Computed values

We ran optB88-vdW//rev-vdW-DF2 on HCl adsorbed on Rh(111) precovered with 6.0 I per nm² (1.01 nm² cell) (remark: the same calculation in rev-vdW-DF2 missed its lab check on clean surfaces; it binds differently on the clean surface) and found that its coverage-induced change in adsorption energy from the clean surface (positive if weaker) is -0.11 eV. We ran optB88-vdW//rev-vdW-DF2 on N2H4(ads) on Ru(0001) precovered with cyclopentadienyl (Cp) groups at 1.3 per nm² (surface cell area 1.59 nm²) (remark: the same calculation in rev-vdW-DF2 missed its lab check on clean surfaces; the clean surface's cell may differ in width) and found that its coverage-induced change in adsorption energy from the clean surface (positive if weaker) is 0.28 eV. We ran RPBE//rev-vdW-DF2 on atomic hydrogen adsorbed on iridium (211) with hydrogen preadsorbed at 5.5 atoms/nm² (surface cell area 1.82 nm²) (remark: the same calculation in rev-vdW-DF2 missed its lab check on clean surfaces; the clean surface's cell may differ in width) and found that its coverage-induced change in adsorption energy from the clean surface (positive if weaker) is 0.36 eV. We ran r2SCAN+rVV10//rev-vdW-DF2 on MoCl4 on Cl/Mo(110) at an Cl precoverage of 8.0 atoms/nm² (surface cell area 1.12 nm²) (remark: the same calculation in rev-vdW-DF2 missed its lab check on clean surfaces; the layer rearranges into a higher form than its reference, and a lower one may exist; an adsorbed state may be short-lived; it may split as it lands) and found that its coverage-induced change in adsorption energy from the clean surface (positive if weaker) is 5.38 eV. We ran r2SCAN+rVV10//rev-vdW-DF2 on atomic hydrogen on the nickel/silicon-terminated (111) face of NiSi precovered with silicon at 13.0 atoms/nm² (surface cell area 1.54 nm²) (remark: the same calculation in rev-vdW-DF2 missed its lab check on clean surfaces; the search may have missed a lower arrangement of the layer; the clean surface's cell may differ in width) and found that its coverage-induced change in adsorption energy from the clean surface (positive if weaker) is 0.05 eV. When Al(CH3CH(CH2)CH3)3 adsorbed on Al/Ni-terminated NiAl(110) precovered with 3.0 (Cp) per nm² (1.64 nm² cell) is calculated with RPBE//rev-vdW-DF2 (remark: the same calculation in rev-vdW-DF2 missed its lab check on clean surfaces; it may split as it lands; an adsorbed state may be short-lived; it binds differently on the clean surface), the coverage-induced change in adsorption energy from the clean surface (positive if weaker) is -0.15 eV. We ran r2SCAN+rVV10//rev-vdW-DF2 on SiH2Cl on Si-terminated tetragonal MoSi2(112) in the presence of preadsorbed fluorine (14.5 × 10¹⁴ atoms/cm²) (surface cell area 1.24 nm²) (remark: the same calculation in rev-vdW-DF2 missed its lab check on clean surfaces; the surface itself rearranges; the layer rearranges into a higher form than its reference, and a lower one may exist; an adsorbed state may be short-lived; the layer has a lower arrangement that the search missed; may include a further rebuilding of the surface) and found that its coverage-induced change in adsorption energy from the clean surface (positive if weaker) is 0.67 eV. When SiH4 adsorbed on Co/Si-terminated CoSi(100) precovered with 8.5 Cl per nm² (1.17 nm² cell) is calculated with rev-vdW-DF2 (remark: this method missed its lab check on clean surfaces; the surface itself rearranges; it may split as it lands; it binds differently on the clean surface), the coverage-induced change in adsorption energy from the clean surface (positive if weaker) is 0.87 eV.